Calculated properties

| formula | space group | theory | result |
|---|---|---|---|
| NaFeF3 | Cmcm | DFT-PBE | net moment 0.80 μB per atom |
| trigonal tin hafnium sulfide (Sn<sub>2</sub>HfS<sub>6</sub>) | #164 | PET-OMat-S+D3(BJ) (machine-learned potential) | energy of formation -0.93 eV per atom |